Calculated properties

GeRhTh (space group Pnma)
functional: DFT (PBEsol)
net magnetic moment μ: 0.00 μ_B/atom